Task: estimate the SevenNet-0 (machine-learned potential) result for tetragonal TaMo2 (P4/mmm, #123).
Answer: bulk modulus B0 226 GPa

Task: estimate the hybrid DFT (HSE06) result for ZrCoZn4 (Pmma).
Answer: bulk modulus B0 112 GPa

Task: estimate the DFT-PBEsol result for monoclinic KAs2 (C2/m, #12).
Answer: bulk modulus B0 24 GPa

Q: What does DFT (r2SCAN) give for Ba2AgZn3Sb4 (P-4m2)?
A: The bulk modulus B0 is 51 GPa.

Task: estimate the PET-MAD-S 1.6 (machine-learned potential) result for Sr3Pd6Sn3As2P (Fmm2).
Answer: bulk modulus B0 75 GPa

Task: estimate the DFT-PBEsol result for Ti2NAs (R3m).
Answer: bulk modulus B0 194 GPa

Task: estimate the MACE-MPA-0 (machine-learned potential) result for tetragonal MgCo5Ga4 (P4/mmm, #123).
Answer: bulk modulus B0 153 GPa

Task: estimate the EAM (force field) result for monoclinic NiCu2Al2 (Cm, #8).
Answer: bulk modulus B0 82 GPa

Q: What does PET-OMat-S (machine-learned potential) give for hexagonal Y6Ni2Li3CuAl6 (P-6, #174)?
A: The bulk modulus B0 is 59 GPa.

Task: estimate the DFT-PBEsol result for tetragonal Sc5GeTe4 (I4/m, #87).
Answer: bulk modulus B0 70 GPa

Task: estimate the DFT (r2SCAN) result for orthorhombic TiRhSi (Pnma, #62).
Answer: bulk modulus B0 202 GPa

Q: What does PET-MAD-S 1.6 (machine-learned potential) give for monoclinic Y2RhSn (P2_1/m, #11)?
A: The bulk modulus B0 is 72 GPa.

Q: What does DFT-PBEsol give for V3MnRe2Co3Pt3 (P-1) (remark: doubtful: it relaxed to a cell whose proportions differ from the given one's by over 8%)?
A: The bulk modulus B0 is 269 GPa.

Q: What does DFT-PBEsol give for Co4ZnAl5 (P4/mmm)?
A: The bulk modulus B0 is 153 GPa.

Q: What does EAM (force field) give for monoclinic Pd7Au3 (C2/m, #12)?
A: The bulk modulus B0 is 181 GPa.

Task: estimate the PET-OMAD-S (machine-learned potential) result for rhombohedral CdIn4As4Se (R3m, #160).
Answer: bulk modulus B0 53 GPa

Task: estimate the DFT-PBEsol result for triclinic Hf2Zr2C3 (P-1, #2) (remark: doubtful: it relaxed to a cell whose proportions differ from the given one's by over 8%).
Answer: bulk modulus B0 187 GPa

Q: What does SevenNet-l3i5 (machine-learned potential) give for trigonal CsRbMgCrH6 (P3m1, #156)?
A: The bulk modulus B0 is 14 GPa.

Task: estimate the PET-OMat-S (machine-learned potential) result for monoclinic Cs4CrSe3S (Cm, #8).
Answer: bulk modulus B0 12 GPa

Task: estimate the MACE-MPA-0 (machine-learned potential) result for rhombohedral Ti6WO12 (R-3, #148).
Answer: bulk modulus B0 181 GPa

Task: estimate the r2SCAN+D3(BJ) result for Te (C2).
Answer: bulk modulus B0 22 GPa
As measured, Te (P3121) has a bulk modulus of 23 GPa (measurement temperature between 1 and 300 K).

Task: estimate the MACE-MPA-0 (machine-learned potential) result for cubic IrCo2Ga (F-43m, #216).
Answer: bulk modulus B0 209 GPa

Q: What does DFT-PBEsol give for orthorhombic Ca6AuZn5 (Cmmm, #65)?
A: The bulk modulus B0 is 40 GPa.

Q: What does DFT (r2SCAN) give for Cs2AlH3F2 (Amm2)?
A: The bulk modulus B0 is 23 GPa.

Q: What does MACE-MPA-0 (machine-learned potential) give for ZrInSn (Cmcm)?
A: The bulk modulus B0 is 88 GPa.

Q: What does PET-MAD-S 1.6 (machine-learned potential) give for orthorhombic Pd3As2 (Ibam, #72)?
A: The bulk modulus B0 is 136 GPa.

Q: What does DFT-PBEsol give for orthorhombic TaRh6Pt5 (Cmmm, #65)?
A: The bulk modulus B0 is 289 GPa.

Task: estimate the PET-MAD-S 1.6 (machine-learned potential) result for Ca5InGa2 (I4/mcm).
Answer: bulk modulus B0 30 GPa

Q: What does MACE-MPA-0 (machine-learned potential) give for tetragonal MgYAu2 (P4/mmm, #123)?
A: The bulk modulus B0 is 63 GPa.

Q: What does DFT-PBEsol give for tetragonal Ba4Mg4PbGe3 (I4mm, #107)?
A: The bulk modulus B0 is 34 GPa.

Q: What does DFT-PBEsol give for orthorhombic Ca2CdBi2 (Cmc2_1, #36)?
A: The bulk modulus B0 is 35 GPa.

Q: What does DFT-PBEsol give for orthorhombic MgPb2SSe2 (Imm2, #44)?
A: The bulk modulus B0 is 58 GPa.